MS-PBEl gives cubic AlCu4Sc [F-43m] a density of electronic states g(E) within roughly 0.4 eV on either side of the Fermi level of 0.256 states/eV per atom.

r2SCAN+rVV10 predicts that Ga substituting for Sn in AuAgSn4 [C2/m] (1 in 16) has a density of electronic states g(E) within roughly 0.4 eV on either side of the Fermi level of 0.382 states/eV per atom.

hybrid DFT (HSE06) predicts that a neutral vacancy on the tin sublattice (5-fold site) in orthorhombic Sn3InAu6 [Cmc2_1] (40-atom supercell) has a density of electronic states g(E) within roughly 0.4 eV on either side of the Fermi level of 0.311 states/eV per atom.

hybrid DFT (HSE06) gives tetragonal Mo3WN2 [P-4m2] a density of electronic states g(E) within roughly 0.4 eV on either side of the Fermi level of 0.510 states/eV per atom.